Simulation summary

| Compound | Symmetry | Case | Functional | Remark | E_a = E_f + E_m for diffusion along [001] mediated by Al antisite-vacancy pairs at 300 °C, effective value [eV] | E_a = E_f + E_m for diffusion along [001] mediated by Cu antisite-vacancy pairs at 300 °C, effective value [eV] |
|---|---|---|---|---|---|---|
| CuAl | C2/m | 0.2 at.% excess Cu, cell with β = 125° | PBEsol + dilute-defect thermodynamics | the same calculation in r2SCAN missed its lab check on diffusion in compounds; a lower path may exist | 2.84 | 2.31 |